Calculated properties

1. Si(111), with one Cl on each top Si atom, then modified (Cl replaced by F: 7.8 per nm²), recoil ejection of SiF from the surface, kick along the outward normal to the group SiF as a whole, which has 3 Si-Si bonds to the surface and whose Si lies 1.61 Å below the highest atom, 1.15 nm² cell at 0 K: RPBE on r2SCAN geometries (remark: the same calculation in r2SCAN missed its lab check on differences between elements' cohesive energies) energy to remove a neutral SiF fragment to infinity without any relaxation 5.19 eV
2. low-density amorphous InGaZnO4 (5.53 g/cm³), O atom (bonded to 1 In and 2 Ga; 3.87 Å from the defect) at interstitial H (charge -1; as H on metal; nearest metals Ga at 1.7 Å, Ga at 2.0 Å, Zn at 2.9 Å, Ga at 2.9 Å and Ga at 3.4 Å): DFT (r2SCAN) (remark: such values missed their lab check; a learned potential made the glass; usually not the lowest form at this charge; includes a lasting rearrangement of the glass; the sign means little, as η is near 1) C_Q(¹⁷O) -3.69 MHz, quadrupolar asymmetry parameter ηQ 0.92
3. gas-phase dissociative ionization e⁻ + SnMeCl3 → SnCl3 + CH3⁺ + 2 e⁻: B2GP-PLYP-D3(BJ)//ωB97X-D3(BJ) (remark: not checked against measurements) Eth (thermochemical, 0 K) 12.63 eV
4. cubic TiN (Fm-3m), vacancy-mediated silicon diffusion, replacing nitrogen, with a nitrogen-site vacancy as its partner: DFT (r2SCAN) (remark: this method missed its lab check) diffusion activation energy at constant vacancy concentration 2.71 eV
5. the reaction CHCHCHCHCH* + O* → CHCHCHCHC* + OH* on W(110): RPBE//rev-vdW-DF2 barrier height from the separately adsorbed reactants 1.25 eV
6. elementary step C2H5* + * → CH3* + CH2* on Si-terminated NbSi2(10-12): optB88-vdW//rev-vdW-DF2 (remark: the same calculation in rev-vdW-DF2 missed its lab check; the surface itself rearranges) forward barrier Ea,fwd, referenced to the adsorbed reactant 1.87 eV
7. monoclinic Al7BN8 (Cm), Zn_Al, chemically ordered alloy, 4b site, 4 N neighbors, mean bond length 1.90 Å: DD-RSH-CAM distance between Zn and its nearest neighbor N in the +3 charge state 1.84 Å, zinc displacement from the lattice site in the +3 charge state 0.34 Å, distance between Zn and its nearest neighbor N in the +2 charge state 1.88 Å, zinc displacement from the lattice site in the +2 charge state 0.26 Å, distance between Zn and its nearest neighbor N in the -1 charge state 1.98 Å, zinc displacement from the lattice site in the -1 charge state 0.02 Å
8. amorphous indium gallium zinc oxide with an atomic ratio of In:Ga:Zn = 1:3:2, O atom (bonded to 1 In, 1 Ga and 1 Zn at 1.83 to 2.19 Å), defect-free, melt-quenched sample 4: DFT (r2SCAN) (remark: such values missed their lab check; a learned potential made the glass) C_Q(¹⁷O) 4.52 MHz, quadrupolar asymmetry parameter ηQ 0.21
9. Al(CH3)3Br* + TaBr4* → Al(CH3)2Br* + Ta(CH3)Br4* on Al3Ta(110) (Al termination): RPBE//rev-vdW-DF2 (remark: this method puts whole depositions too far uphill) ΔE_rxn (species adsorbed separately) 0.56 eV
10. amorphous TiO2 with 4.1 OH per nm², reaction MoCl5 → MoCl4* + Cl* at a full inhibitor layer of acetic acid (bound by AcOH + OH* → C2H3O2* + H2O; 4.1 per nm²), 1.46 nm² cell, gas at 10 Pa: transition-state theory on optB88-vdW//r2SCAN+rVV10 (remark: not checked against measurements; one patch of a glass that a learned potential made; with estimated vibrations) Arrhenius activation energy of the reaction from the adsorbed state at 400 °C 0.58 eV, log10 of the first-order rate constant for reaction of the adsorbed species, in s⁻¹, at 400 °C 8.8, base-10 logarithm of the reverse rate coefficient in s⁻¹ at 400 °C 10.9, log10 of the forward rate per site in s⁻¹ at 400 °C, ignoring the reverse reaction 2.2
11. HfO2 with the monoclinic P21/c structure, Eu acceptors on 6.25% of the cation sublattice, O-site vacancies (1.56%) providing charge compensation, relaxed lattice parameters and positions (zero stress), one Hf30Eu2O63 SQS, no configurational averaging: r2SCAN+rVV10 (remark: not checked against measurements) orientationally averaged ε∞ 4.52
12. amorphous In-Ga-Zn oxide (In:Ga:Zn = 1:4:1), O atom (bonded to 2 Ga and 1 Zn; 3.27 Å from the defect) at interstitial H (charge -1; as a hydroxyl; nearest metals Ga at 2.4 Å, Ga at 2.4 Å, Ga at 2.5 Å, In at 2.7 Å and In at 2.9 Å): DFT (r2SCAN) (remark: such values missed their lab check; a learned potential made the glass; metals trap two of the electrons, and in HSE06 such forms are almost never as stable as charge +1; includes a lasting rearrangement of the glass) C_Q(¹⁷O) 5.06 MHz, quadrupolar asymmetry parameter ηQ 0.58